When SnSi3O8 (Pmmm) (on the lattice of GeSi3O8) is calculated with HSE06 hybrid DFT, the computed band gap is 6.44 eV. When HfTiV4 (F-43m) is calculated with HISS+SOC, the computed band gap is 0.00 eV. When Ga₄GeAs₂Se (I4̄2m, no. 121) (fixed Ga₄GeSb₂Se cell) is calculated with GGA-PBEsol, the computed band gap is 0.00 eV. We ran DD-RSH-CAM on Li3WO3F3 (R3) and found that its computed band gap is 8.80 eV. We ran HSE06 hybrid DFT on In₂CO (I4̄2d, no. 122) and found that its computed band gap is 0.73 eV. When Ge₅S₄Se (R3̄m, no. 166) is calculated with HISS+SOC, the computed band gap is 0.31 eV. We ran HSE06 hybrid DFT on Li₂MgThTe₄ (P2/m, no. 10) and found that its computed band gap is 1.54 eV. We ran GGA-PBEsol on YRh₂B₂C (I4/mmm, no. 139) and found that its computed band gap is 0.00 eV.